First-principles data

tetragonal Ca₃Ir₂Au (#123) / MACE-MPA-0 (machine-learned potential) / elastic constant C44 38.60 GPa / Poisson's ratio (Hill average) 0.324 / longitudinal speed of sound in a polycrystal 3.354 km/s / transverse speed of sound in a polycrystal 1.712 km/s / elastic Debye temperature 205.9 K
tetragonal CuAuSn (#107) / SevenNet-0 (machine-learned potential) / elastic constant C44 6.95 GPa / Poisson's ratio (Hill average) 0.455